According to DFT-r2SCAN, trirutile-type Al₂O₆Te has a modulus of elasticity in shear of 147 GPa and an elastic modulus of 362 GPa.
According to DFT-r2SCAN, H₉Li₂Ni₆Rh (P3̄1m) has a modulus of elasticity in shear of 66 GPa and an elastic modulus of 173 GPa.
According to DFT-r2SCAN, Ca3Y2Cu5O10 (P4/mmm) has a modulus of elasticity in shear of 60 GPa and an elastic modulus of 158 GPa.
At the r2SCAN+U level, Y4Ni3HfO14 (R-3m) shows a modulus of elasticity in shear of 114 GPa and an elastic modulus of 288 GPa.
According to DFT-PBEsol, LiMgN₄WY (Pc) has a modulus of elasticity in shear of 39 GPa and an elastic modulus of 103 GPa.
According to r2SCAN+U, Ba2CuMoO6 (Cmc21) has a modulus of elasticity in shear of 56 GPa and an elastic modulus of 144 GPa.
At the DFT-r2SCAN level, N₅NbY₄ (C2/m) shows a modulus of elasticity in shear of 140 GPa and an elastic modulus of 337 GPa.
According to DFT-r2SCAN, C₃InTi₄ (P6₃/mmc) has a modulus of elasticity in shear of 135 GPa and an elastic modulus of 323 GPa.